DFT results

Crystal & Symmetry & Theory & ΔH$_{mix}$ relative to LiPt$_{6}$Cd (P4/mmm) and LiPd$_{6}$Cd (P4/mmm) [meV per atom] \\
\hline
LiPd$_{5}$PtCd & P4/mmm, #123 & PET-OMat-S (machine-learned potential) & -16.73 \\